First-principles data

r2SCAN run on CaGa2P2O7 (space group R32) finished: mean atomic volume = 15 Å3/atom
r2SCAN run on In2Ga2AsP3 (space group R3m), at p = 0.5 GPa finished: lowest optical-branch frequency at the BZ center (negative for an imaginary mode) = 44.11 cm-1
r2SCAN run on LaFe2C2 (space group I4/mmm), +4.5% biaxial strain parallel to (001), zero out-of-plane strain (remark: without LO-TO splitting) finished: highest Γ-point phonon frequency = 547 cm-1
PET-OMat-S (machine-learned potential) run on ZnO, [0001], [1-100] shear strain component = +2.25% finished: energy difference ΔE with respect to the unstrained lattice = 0.839 meV/atom, shear stress τ = 0.936 GPa
HSE06 run on KCdSbCl6 (space group P312), under biaxial strain of -1% in the (0001) plane finished: mean atomic volume = 32 Å3/atom
r2SCAN run on NbOsBi (space group F-43m) (remark: without LO-TO splitting) finished: highest Γ-point phonon frequency = 178 cm-1
LDA run on W3MoSi2C6 (space group P3m1) finished: mean atomic volume = 12 Å3/atom
LDA run on TiVPd8 (space group P4/m) finished: density of states within about 0.4 eV of the Fermi energy = 1.032 states/eV per atom, largest atomic spin magnetic moment = 0.004 μB
PBEsol run on HfPd2Ag (space group I4/mmm), at the lattice parameters of HfPd2Cu finished: density of states within about 0.2 eV of the Fermi energy = 0.323 states/eV per atom, avg. Fermi velocity v_F = 6.025 10⁵ m/s
PBEsol run on CdPb3S3Se (space group R3m) finished: computed energy band gap = 0.4 eV
r2SCAN run on LaYPt2 (space group Amm2), -0.8% biaxial strain in the (001) plane finished: mean atomic volume = 24 Å3/atom
PBEsol run on ordered BaSn0.5Ge0.5 (space group Amm2) finished: lowest optical-branch frequency at the BZ center (negative for an imaginary mode) = 64.92 cm-1
MACE-MPA-0 (machine-learned potential) run on BaLaAuTe3 (space group Cmcm) (remark: without LO-TO splitting) finished: highest Γ-point phonon frequency = 129 cm-1
r2SCAN run on Ti4Ta4CrMo (space group P-1) (remark: without LO-TO splitting) finished: highest Γ-point phonon frequency = 263 cm-1
rSCAN run on Li2Hg2PSb (space group R3m), under uniaxial strain of -1% in the [1-100] direction finished: density of states within about 0.2 eV of the Fermi energy = 0.065 states/eV per atom
GFN1-xTB (tight binding) run on ordered Sn0.5Ge0.2Si0.3 (space group Imm2) (remark: without LO-TO splitting) finished: highest Γ-point phonon frequency = 420 cm-1
PBEsol run on W2V4C5Si (space group P3m1) finished: ρ(300 K) = 78 micro-ohm cm
PBEsol run on Cs3Ag3P2 (space group R-3m) (remark: doubtful) finished: average electron effective mass = 0.31 mₑ
CAM-B3LYP run on CdSn3O4 (space group Pmm2) finished: computed minimum vertical band gap = 3.987 eV
PBEsol run on Ru2Cu2Zn3Cd (space group Fmmm), +2% biaxial strain parallel to (001), zero out-of-plane strain finished: density of states within about 0.2 eV of the Fermi energy = 0.459 states/eV per atom, energy difference ΔE with respect to the unstrained lattice = 12.18 meV/atom, mean biaxial stress (tension positive) = 6.759 GPa
PBEsol run on AgTlSSe (space group I212121) finished: bulk modulus B = 53 GPa
HSE06 run on MgCd3SeTe3 (space group P3m1), under uniaxial strain of +1.5% in the [11-20] direction finished: mean atomic volume = 33 Å3/atom
PBEsol run on RuCo2NiSi8 (space group P4/mmm) finished: formation enthalpy = -0.5 eV atom⁻¹
HSE12s+SOC run on Ti2ZrVGe2 (space group P-4m2) finished: mean atomic volume = 17 Å3/atom